Computed values

Formula	Symmetry	Case	Theory	Remark	Work function [eV]
monoclinic LiAg3Ru2O6	C2/m	(010)-oriented surface, d_slab = 8.9 Å	DFT (PBEsol)	-	4.98
monoclinic Au2Ag7Ga2	C2/m	(110)-oriented surface, d_slab = 9.3 Å	DFT (PBEsol)	-	4.56
ScW	P4/nmm	(100) surface, 11.2 Å film	HISS	-	3.30
monoclinic Ca2PtAu	P2_1/m	(010)-oriented surface, d_slab = 4.4 Å	DFT (r2SCAN)	-	3.08
LiScIrSb	F-43m	(110) surface, 11.3 Å film	vdW-DF3-opt2	-	2.90
CeTiGe	P4/nmm	(100) surface, 8.0 Å film	DFT (PBEsol)	-	2.91
Pt4Ag	-	slab cut parallel to the (101) plane, ≈10-Å-thick layer, film plane {531} in the underlying cubic frame	BEEF-vdW	-	5.37
cubic Ti6In2N	Fm-3m	(111)-oriented surface, d_slab = 4.8 Å	DFT (r2SCAN)	-	4.61
monoclinic GaAlAsSb	Cm	(010)-oriented surface, d_slab = 5.3 Å	DFT (r2SCAN)	-	4.42
tetragonal ZrAgAl	I4mm	(100)-oriented surface, d_slab = 10.6 Å	DFT (LDA)	-	4.11
cobalt(II) selenide	-	As_Se in a sheet, site fraction 1/18	DFT (r2SCAN)	-	4.52
monoclinic Sc5S2	C2/c	(001)-oriented surface, d_slab = 12.4 Å	HSE12s	-	3.38
LaScPt2Ge2	P-3m1	(10-10) surface, 7.6 Å film	vdW-DF-C09	-	4.53
Ti3W3Al2	R32	(10-10) surface, 6.1 Å film	DFT (PBEsol)	-	4.06
ZrAuCu	-	slab cut parallel to the (100) plane, roughly 8 angstroms thick	DFT (r2SCAN)	-	3.91
Ag2Te3	Immm	(010) surface, 13.0 Å film	MS-PBEl	doubtful	3.77